r2SCAN+rVV10 with PBEsol's Born charges and ε∞ run on Ruddlesden-Popper Ba3Ti2O7, stress-free, space group Fmm2, the ideal Ruddlesden-Popper cell's axes a ≤ b, single domain at 0 K and fixed strain (remark: this method missed its lab check; functionals disagree over twofold along one direction; functionals disagree on how polar it is; the cell is polar, so this may be a frozen ferroelectric's response) finished: static dielectric constant ε_0 in the a direction = 57.4, b-axis static k value = 57.4, static k value in the c direction = 27.6
r2SCAN+rVV10 with PBEsol's Born charges and ε∞ run on Ruddlesden-Popper form of Ba2TiO4, stress-free, space group Cmcm, the ideal Ruddlesden-Popper cell's axes a ≤ b, single domain at 0 K and fixed strain (remark: this method missed its lab check; functionals disagree over twofold along one direction; functionals give different space groups) finished: static dielectric constant ε_0 in the a direction = 98.6, b-axis static k value = 98.6, static k value in the c direction = 19.7
DFT (PBEsol) run on Ruddlesden-Popper Ba4Hf3O10, stress-free, space group I4/mmm, the ideal Ruddlesden-Popper cell's axes a ≤ b, single domain at 0 K and fixed strain (remark: its symmetry isn't settled) finished: static dielectric constant ε_0 in the a direction = 42.1, b-axis static k value = 42.1, static k value in the c direction = 26.5
r2SCAN+rVV10 with PBEsol's Born charges and ε∞ run on MgO in the rock-salt structure, stress-free, space group Fm-3m, pseudocubic axes a ≤ b ≤ c, single domain at 0 K and fixed strain (remark: r2SCAN+rVV10 misses the rise in permittivity seen in real (Be,Mg)O films) finished: static dielectric constant ε_0 in the a direction = 9.46, b-axis static k value = 9.46, static k value in the c direction = 9.46
r2SCAN+rVV10 with PBEsol's Born charges and ε∞ run on Ruddlesden-Popper form of Sr3Ti2O7, stress-free, space group I4/mmm, the ideal Ruddlesden-Popper cell's axes a ≤ b, single domain at 0 K and fixed strain (remark: this method missed its lab check) finished: static dielectric constant ε_0 in the a direction = 138, b-axis static k value = 138, static k value in the c direction = 27.9
r2SCAN+rVV10 with its own Born charges and ε∞ run on CaHfO3 in its perovskite form, Pnma, relaxed to zero stress, pseudocubic a ≤ b ≤ c, monodomain, T = 0 K, strain held fixed finished: static dielectric constant ε_0 in the a direction = 33.7, b-axis static k value = 22.6, static k value in the c direction = 22.6
DFT (PBEsol) run on GeO2 anatase, stress-free, space group I41/amd, the ideal anatase cell's axes a ≤ b, single domain at 0 K and fixed strain (remark: the same calculation in r2SCAN+rVV10 missed its lab check) finished: static dielectric constant ε_0 in the a direction = 13.7, b-axis static k value = 13.7, static k value in the c direction = 8.37
r2SCAN+rVV10 with PBEsol's Born charges and ε∞ run on AgTaO3 in its perovskite form, zero-stress R-3c structure, a_pc ≤ b_pc ≤ c_pc, single domain, fixed strain, T = 0 K (remark: this method missed its lab check; the soft mode is very sensitive to the pseudopotentials) finished: static dielectric constant ε_0 in the a direction = 220, b-axis static k value = 220, static k value in the c direction = 222
r2SCAN+rVV10 with PBEsol's Born charges and ε∞ run on PbHfO3 in its perovskite form, zero-stress R3c structure, a_pc ≤ b_pc ≤ c_pc, single domain, fixed strain, T = 0 K (remark: not checked against measurements; the cell is polar, so this may be a frozen ferroelectric's response) finished: static dielectric constant ε_0 in the a direction = 83.9, b-axis static k value = 83.9, static k value in the c direction = 84.9
DFT (PBEsol) run on Ruddlesden-Popper Sr3Hf2O7, stress-free, space group Cmc21, the ideal Ruddlesden-Popper cell's axes a ≤ b, single domain at 0 K and fixed strain (remark: not checked against measurements) finished: static dielectric constant ε_0 in the a direction = 28.6, b-axis static k value = 28.6, static k value in the c direction = 17.7
r2SCAN+rVV10 with its own Born charges and ε∞ run on SrSnO3 in its perovskite form, (001) film, biaxial ε_∥ = +3%, SG Pnma, pc axes a ≤ b, monodomain, 0 K, const. strain (remark: not checked against measurements) finished: static dielectric constant ε_0 in the a direction = 19.0, b-axis static k value = 19.0, static k value in the c direction = 14.2
r2SCAN+rVV10 with its own Born charges and ε∞ run on perovskite CaTiO3, stress-free, space group Pnma, pseudocubic axes a ≤ b ≤ c, single domain at 0 K and fixed strain (remark: this method missed its lab check; a very soft mode makes the permittivity uncertain along one axis; functionals disagree over twofold along one direction; the soft mode is very sensitive to the pseudopotentials; r2SCAN+rVV10 overestimates undoped CaTiO3's permittivity) finished: static dielectric constant ε_0 in the a direction = 274, b-axis static k value = 560, static k value in the c direction = 560
DFT (PBEsol) run on rock-salt BaO, stress-free, space group Fm-3m, pseudocubic axes a ≤ b ≤ c, single domain at 0 K and fixed strain (remark: this method missed its lab check; the soft mode is very sensitive to the pseudopotentials) finished: static dielectric constant ε_0 in the a direction = 109, b-axis static k value = 109, static k value in the c direction = 109
DFT (PBEsol) run on CaGeO3 in its perovskite form, Pnma, relaxed to zero stress, pseudocubic a ≤ b ≤ c, monodomain, T = 0 K, strain held fixed finished: static dielectric constant ε_0 in the a direction = 20.0, b-axis static k value = 19.3, static k value in the c direction = 19.3
DFT (PBEsol) run on perovskite PbTiO3, stress-free, space group P4mm, pseudocubic axes a ≤ b ≤ c, single domain at 0 K and fixed strain (remark: the same calculation in r2SCAN+rVV10 missed its lab check; functionals give different forms of the perovskite cell; the cell is polar, so this may be a frozen ferroelectric's response) finished: static dielectric constant ε_0 in the a direction = 81.5, b-axis static k value = 81.5, static k value in the c direction = 22.5
r2SCAN+rVV10 with its own Born charges and ε∞ run on GdScO3 in its perovskite form, Pnma, relaxed to zero stress, pseudocubic a ≤ b ≤ c, monodomain, T = 0 K, strain held fixed finished: static dielectric constant ε_0 in the a direction = 26.3, b-axis static k value = 22.3, static k value in the c direction = 22.3
DFT-LDA run on Ruddlesden-Popper Ca2ZrO4, stress-free, space group Pbca, the ideal Ruddlesden-Popper cell's axes a ≤ b, single domain at 0 K and fixed strain finished: static dielectric constant ε_0 in the a direction = 22.5, b-axis static k value = 22.5, static k value in the c direction = 15.3
DFT (PBEsol) run on CaZrO3 in its perovskite form, Pnma, relaxed to zero stress, pseudocubic a ≤ b ≤ c, monodomain, T = 0 K, strain held fixed finished: static dielectric constant ε_0 in the a direction = 56.7, b-axis static k value = 31.6, static k value in the c direction = 31.6
r2SCAN+rVV10 with PBEsol's Born charges and ε∞ run on SmScO3 in its perovskite form, Pnma, relaxed to zero stress, pseudocubic a ≤ b ≤ c, monodomain, T = 0 K, strain held fixed finished: static dielectric constant ε_0 in the a direction = 24.8, b-axis static k value = 23.6, static k value in the c direction = 23.6
r2SCAN+rVV10 with its own Born charges and ε∞ run on rutile TiO2 codoped with 1 Y_Ti and 1 P_Ti per 8 f.u., lowest-energy arrangement identified, unstressed, P1, a ≤ b in the ideal rutile setting, single-domain constant-strain response at 0 K (remark: this method missed its lab check; the cell is polar, so this may be a frozen ferroelectric's response; undoped rutile TiO2 comes out much too soft) finished: static dielectric constant ε_0 in the a direction = 42.2, b-axis static k value = 48.4, static k value in the c direction = 38.9
r2SCAN+rVV10 with its own Born charges and ε∞ run on perovskite SrTiO3 with 2 La substituting for Sr and 1 Sr vacancy per 4 formula units, lowest arrangement found, stress-free, space group Amm2, pseudocubic axes a ≤ b ≤ c, single domain at 0 K and fixed strain (remark: this method missed its lab check; a very soft mode makes the permittivity uncertain along one axis; the cell is polar, so this may be a frozen ferroelectric's response; omits the quantum motion that keeps real SrTiO3 non-polar) finished: static dielectric constant ε_0 in the a direction = 355, b-axis static k value = 113, static k value in the c direction = 134
DFT-LDA run on perovskite TbScO3, stress-free, space group Pnma, pseudocubic axes a ≤ b ≤ c, single domain at 0 K and fixed strain finished: static dielectric constant ε_0 in the a direction = 27.1, b-axis static k value = 22.8, static k value in the c direction = 22.8
r2SCAN+rVV10 with PBEsol's Born charges and ε∞ run on GdAlO3 in its perovskite form, Pnma, relaxed to zero stress, pseudocubic a ≤ b ≤ c, monodomain, T = 0 K, strain held fixed finished: static dielectric constant ε_0 in the a direction = 16.8, b-axis static k value = 17.9, static k value in the c direction = 17.9
r2SCAN+rVV10 with its own Born charges and ε∞ run on Ruddlesden-Popper-type Sr3Ti2O7 with hafnium substituting for 2 of the titanium atoms in 2 formula units, lowest arrangement found, stress-free, space group Cc, the ideal Ruddlesden-Popper cell's axes a ≤ b, single domain at 0 K and fixed strain (remark: this method missed its lab check; the cell is polar, so this may be a frozen ferroelectric's response) finished: static dielectric constant ε_0 in the a direction = 75.0, b-axis static k value = 75.0, static k value in the c direction = 18.8
r2SCAN+rVV10 with PBEsol's Born charges and ε∞ run on KNbO3 in its perovskite form, zero-stress R3m structure, a_pc ≤ b_pc ≤ c_pc, single domain, fixed strain, T = 0 K (remark: this method missed its lab check; the cell is polar, so this may be a frozen ferroelectric's response; one mode may be slightly unstable) finished: static dielectric constant ε_0 in the a direction = 42.5, b-axis static k value = 41.9, static k value in the c direction = 41.9
r2SCAN+rVV10 with PBEsol's Born charges and ε∞ run on LaYO3 in its perovskite form, Pnma, relaxed to zero stress, pseudocubic a ≤ b ≤ c, monodomain, T = 0 K, strain held fixed finished: static dielectric constant ε_0 in the a direction = 30.2, b-axis static k value = 30.2, static k value in the c direction = 55.0
r2SCAN+rVV10 with its own Born charges and ε∞ run on Sr-site-substituted SrTiO3 in the perovskite structure (1 Zn per 4 f.u.), stress-free, space group Pm, pseudocubic axes a ≤ b ≤ c, single domain at 0 K and fixed strain (remark: this method missed its lab check; the cell is polar, so this may be a frozen ferroelectric's response; omits the quantum motion that keeps real SrTiO3 non-polar) finished: static dielectric constant ε_0 in the a direction = 59.1, b-axis static k value = 92.3, static k value in the c direction = 22.3
r2SCAN+rVV10 with PBEsol's Born charges and ε∞ run on PbSnO3 in its perovskite form, zero-stress R3c structure, a_pc ≤ b_pc ≤ c_pc, single domain, fixed strain, T = 0 K (remark: not checked against measurements; the cell is polar, so this may be a frozen ferroelectric's response) finished: static dielectric constant ε_0 in the a direction = 66.2, b-axis static k value = 65.8, static k value in the c direction = 65.8